Calculated properties

| compound | space group | functional | remark | E<sub>f</sub> [eV atom⁻¹] |
|---|---|---|---|---|
| tetragonal InCuTiZr | P4mm | rSCAN | doubtful: it includes the strain energy of another functional's geometry | -0.2 |